Simulation summary

Task: estimate the r²SCAN result for the (001) face of Mg2Ti3O8 [P-1].
Answer: ionization potential 6.39 eV

Task: estimate the r2SCAN+rVV10 result for the (110) face of FeTlAlH6 [C2/m] (ISPIN = 1).
Answer: ionization potential 4.33 eV

Task: estimate the r²SCAN result for the (010) face of CsGaOCl2 [Pbcm].
Answer: ionization potential 6.64 eV

Q: What does r2SCAN+rVV10 give for the (001) face of SiO(SeO3) [P2_1/c]?
A: The ionization potential is 7.02 eV.